| Crystal | Symmetry | System | Method | Remark | Result |
|---|---|---|---|---|---|
| FeCr₂SnO₆ | #146 | - | MACE-MPA-0 (machine-learned potential) | without LO-TO splitting | highest zone-center phonon 649 cm⁻¹ |
| Ca₂AuBi | #71 | - | HSE06 | doubtful: the k-points may have missed a band edge, or a crossing of bands | theoretical band gap 0.00 eV |
| In₃Ga₃SSe₅ | #8 | (001)-plane biaxial strain: +0.5% | HSE06+D3(BJ) | - | volume 25.7 Å³ per atom |
| ScTa₅ | #65 | - | r2SCAN | - | density 14.05 g/cm³; mean distance to the nearest neighbour 2.847 Å; lattice constant a 4.754 Å; lattice constant b 9.880 Å; lattice constant c 4.780 Å; mean distance from the Ta site to its first shell of neighbours 3.030 Å |
| IrPd₃Cu₄ | #123 | - | BLYP | - | density of states within about 0.2 eV of the Fermi level 0.904 states/eV per atom |
| La3Tl3S3TeSe2 | Cm | +5.4% shear strain between [100] and [010] | r2SCAN | - | theoretical smallest direct gap 2.117 eV |
| TlZrS2Cl | P21/m | - | HSE06 | - | highest zone-centre vibration of the computed cell 329.1 cm⁻¹ |
| ordered In₀.₅Al₀.₅N | #160 | - | PBEsol | - | volume 12.9 Å³ per atom |
| RhCu2Sn | C2/m | - | r2SCAN | - | volume 14.3 Å³ per atom |
| ZrNiAl | #194 | - | PET-OMat-S (machine-learned potential) | - | shear modulus (Hill average) 46.51 GPa; Young's modulus (Hill average) 124.9 GPa; elastic constant C11 191.7 GPa; elastic constant C12 138.9 GPa; elastic constant C13 72.59 GPa; elastic constant C33 239.0 GPa |
| chalcopyrite AgAlTe₂ | - | - | optB86b-vdW | - | lowest optical phonon at the zone centre (negative if imaginary) 25.98 cm⁻¹ |
| Mg₄HgZnO₆ | #164 | - | r2SCAN | - | theoretical band gap 1.49 eV |